Q: What does r²SCAN + spin-orbit coupling give for mobile holes (h⁺) in monoclinic Cl1 In1 S4 Sb2 (C2/m, No. 12)?
A: The Seebeck coefficient at 600 K (doping 1e+18 per cm³) is 700 μV/K, the Seebeck coefficient at 600 K (doping 1e+19 per cm³) is 502 μV/K, the Seebeck coefficient at 600 K (doping 1e+20 per cm³) is 308 μV/K and the Seebeck coefficient at 600 K (doping 1e+21 per cm³) is 142 μV/K.

Task: estimate the r²SCAN result for trigonal ordered Mg0.8Cd0.2Te (P3m1, No. 156) (remark: signs depend on the cell's orientation).
Answer: second-harmonic coefficient (d33) -14.6 pm/V, second-harmonic coefficient (d31) 7.54 pm/V and second-harmonic coefficient (d22) -5.78 pm/V

Q: What does HSE06 + spin-orbit coupling give for tetragonal Cu2 Mg1 Se4 Ti1 (I-42m, No. 121)?
A: The undoped Seebeck coefficient with scattering by density of states (900 K) is -560 μV/K.

Q: What does r²SCAN and r²SCAN+rVV10 give for orthorhombic Bi1 I1 O4 (Pca2_1, No. 29) (remark: signs depend on the cell's orientation)?
A: The Pockels coefficient (r33) is 6.79 pm/V, the Pockels coefficient (r13) is 6.66 pm/V, the Pockels coefficient (r51) is 4.42 pm/V, the Pockels coefficient (r42) is -1.92 pm/V and the Pockels coefficient (r23) is -0.72 pm/V.

Task: estimate the r²SCAN+rVV10 result for rhombohedral Bi2 S2 Se1 (R-3m, No. 166) (remark: without LO-TO splitting).
Answer: top optical phonon 259 cm-1

Task: estimate the r²SCAN result for tetragonal Ag1 Bi1 Cu2 F8 (I422, No. 97).
Answer: energy of formation -1.99 eV/atom

Q: What does r²SCAN give for HoRh2B2C (I4/mmm)?
A: The superconducting temperature at other mu star without 4f moments (0.10) is 0.96 K and the superconducting temperature at other mu star without 4f moments (0.16) is 0.16 K.

Q: What does r²SCAN give for VSe (P63/mmc)?
A: The rms displacement along one axis at 0 K (V) is 0.045 Å and the rms displacement along one axis at 0 K (Se) is 0.039 Å.

Q: What does r²SCAN give for Eu2IrGa3 (P63/mmc)?
A: The percent change of axes for 1 percent of volume (a) is 0.42 and the percent change of axes for 1 percent of volume (c) is 0.16.

Q: What does r²SCAN+U give for Ag2MgMnO4 (P2/m) (at 600 K)?
A: The cubic forces at classical thermal displacements percent of harmonic is 23, the four phonon percent of heat carrying phonons scattering is 21 and the tunnelling percent of conductivity is 4.

Q: What does HSE06 + spin-orbit coupling give for n-type carriers in triclinic ordered Ba0.5Ca0.5O2 (P-1, No. 2)?
A: The Seebeck coefficient at 300 K (doping 1e+18 per cm³) is -472 μV/K, the Seebeck coefficient at 300 K (doping 1e+19 per cm³) is -278 μV/K, the Seebeck coefficient at 300 K (doping 1e+20 per cm³) is -109 μV/K and the Seebeck coefficient at 300 K (doping 1e+21 per cm³) is -35 μV/K.

Q: What does r²SCAN give for marcasite-type FeP2 (Pnnm) (at 300 K)?
A: The lattice thermal conductivity within one 100 nm grain (a) is 39 W/(m K), the lattice thermal conductivity within one 100 nm grain (b) is 42 W/(m K) and the lattice thermal conductivity within one 100 nm grain (c) is 51 W/(m K).

Q: What does r²SCAN give for rhombohedral Gd6 O12 W1 (R-3, No. 148) (at 600 K)?
A: The cubic forces at classical thermal displacements percent of harmonic is 21, the four phonon percent of heat carrying phonons scattering is 14 and the tunnelling percent of conductivity is 28.

Task: estimate the r²SCAN result for cubic Gd1 Ni2 O4 (Fd-3m, No. 227).
Answer: nearest neighbours (Ni–O) 2.03 Å and nearest neighbours (Gd–O) 2.15 Å

Task: estimate the r²SCAN+rVV10 result for TaS4 (C2/c) (at 600 K).
Answer: lattice thermal conductivity (a) 6.6 W/(m K), lattice thermal conductivity (b) 0.56 W/(m K) and lattice thermal conductivity (c) 0.71 W/(m K)

Task: estimate the r²SCAN+rVV10 result for monoclinic TaS3 (P21/m) (at 600 K).
Answer: median speed (heat carriers along the best direction) 2.0 km/s and median lifetime (heat carriers along the best direction) 5.9 ps

Q: What does r²SCAN+U and HSE06 give for Sr3CaNi2W2O12 (P1) (remark: signs depend on the cell's orientation)?
A: The piezoelectric strain coefficient (d31) is 0.6 pC/N, the piezoelectric strain coefficient (d32) is -1.0 pC/N, the piezoelectric strain coefficient (d33) is 0.3 pC/N, the piezoelectric strain coefficient (d34) is -1.3 pC/N, the piezoelectric strain coefficient (d35) is -0.7 pC/N and the piezoelectric strain coefficient (d36) is 0.1 pC/N.

Q: What does r²SCAN+U give for triclinic Ba1 La3 O12 Ti4 (P1, No. 1)?
A: The rms displacement at 298 K (Ba, a) is 0.074 Å, the rms displacement at 298 K (Ba, b) is 0.072 Å, the rms displacement at 298 K (Ba, c) is 0.074 Å, the rms displacement at 298 K (La, a) is 0.082 Å, the rms displacement at 298 K (La, b) is 0.076 Å and the rms displacement at 298 K (La, c) is 0.078 Å.

Q: What does HSE06 + spin-orbit coupling give for holes in ZnTiN2 (Pna21)?
A: The Seebeck coefficient at 600 K (doping 1e+18 per cm³) is 768 μV/K, the Seebeck coefficient at 600 K (doping 1e+19 per cm³) is 570 μV/K, the Seebeck coefficient at 600 K (doping 1e+20 per cm³) is 372 μV/K and the Seebeck coefficient at 600 K (doping 1e+21 per cm³) is 181 μV/K.

Task: estimate the r²SCAN + spin-orbit coupling result for n-type carriers in orthorhombic La1 O9 P3 (C222_1, No. 20) (remark: The electrons are so heavy that they may hop rather than move in bands, which the calculation assumes).
Answer: Seebeck coefficient at 900 K (doping 1e+18 per cm³) -845 μV/K, Seebeck coefficient at 900 K (doping 1e+19 per cm³) -646 μV/K, Seebeck coefficient at 900 K (doping 1e+20 per cm³) -448 μV/K and Seebeck coefficient at 900 K (doping 1e+21 per cm³) -248 μV/K

Q: What does r²SCAN and HSE06 give for orthorhombic Cr1 S3 Th1 (Pnma, No. 62)?
A: The strongest infrared line is 210 cm-1, the strongest infrared line's intensity is 411 km/mol, the total infrared intensity is 2368 km/mol and the highest polar longitudinal frequency is 372 cm-1.

Q: What does r²SCAN give for trigonal Ga1 In1 Ir1 O6 (P-31c, No. 163)?
A: The rms displacement at 298 K (O, c) is 0.079 Å and the rms displacement at 298 K (O, perpendicular to c) is 0.072 Å.

Q: What does r²SCAN+rVV10 give for Cd2Sn2SbP3 (C2)?
A: The energy above hull is 25 meV/atom, the cohesive energy is 2.99 eV/atom, the density is 5.16 g/cm³ and the formation energy with spin-orbit coupling is -0.109 eV/atom.

Task: estimate the r²SCAN result for monoclinic F1 Ir1 O2 (Cc, No. 9) (at 600 K) (remark: metallic, and in good metals electrons carry most of the heat; the lattice part leaves out scattering by electrons, so may be too high).
Answer: lattice thermal conductivity within one 100 nm grain (a) 6.1 W/(m K), lattice thermal conductivity within one 100 nm grain (b) 6.1 W/(m K) and lattice thermal conductivity within one 100 nm grain (c) 8.1 W/(m K)